Simulation summary

DFT-r2SCAN gives ordered Hf0.5Ti0.5O2 (P1, triclinic) an average Bader volume of Hf of 9.9 Å3, an average Bader volume of Ti of 7.0 Å3 and an average Bader volume of O of 12.6 Å3.

DFT-r2SCAN gives umbite (K2ZrSi3O9·H2O) an average Bader volume of K of 21.0 Å3, an average Bader volume of Zr of 10.0 Å3, an average Bader volume of H of 1.8 Å3, an average Bader volume of Si of 2.8 Å3 and an average Bader volume of O of 17.7 Å3.